Computed values

According to r2SCAN+SOC, cubic Sr$_3$MgO (space group No. 221) has a theoretical band gap of 0.00 eV.